Calculated properties

| Compound | Space group | Case | Theory | Long-time d-shell moment in the paramagnet (maximum over sites) [μ_B] | Maximum instantaneous local moment of a d shell [μ_B] |
|---|---|---|---|---|---|
| C18H16Cl2N4Pd | P-1 | at 1 GPa | PBEsol+DMFT | 0.030 | 0.823 |
| Ba2SrFeSe6 | I4/m, No. 87 | - | PBEsol+DMFT | 3.913 | 3.987 |